DFT results

r²SCAN+rVV10 run on β-Si3N4(0001), surface coverage 6.0 NH2 nm⁻² and 6.0 NH nm⁻², reaction N-H* + Ti(NMe2)4 → N-Ti(NMe2)3* + HNMe2 (first ligand exchange), surface cell area 1.50 nm² finished: q_B(reacting H, TS) = 0.49 e, q_B(reacting Ti, TS) = 2.08 e
r²SCAN+rVV10 run on a-SiO2 (4.1 OH/nm²), reaction O-H* + RuO4 → O-RuO3(OH)* at a full inhibitor layer of butylphosphonic acid (bound by BuPO3H2 + OH* → PC4H10O3* + H2O; 3.4 per nm²), 1.45 nm² surface unit cell (remark: one patch of a glass that a learned potential made; the slab has a lower form) finished: QTAIM charge of the reacting H atom at the transition state = 0.66 e, QTAIM charge of the reacting Ru atom at the transition state = 2.44 e